Simulation summary

## monoclinic AlNbO$_{4}$, +2% biaxial strain in the (001) plane, other dimensions held
DFT-LDA results
strain energy per atom: 12.73 meV/atom
average in-plane normal stress (+ tensile, − compressive): 8.396 GPa

## Ge2SSeTe2 (P3m1), on the lattice of Hf2SSeTe2
rVV10 results
calculated band gap: 0.00 eV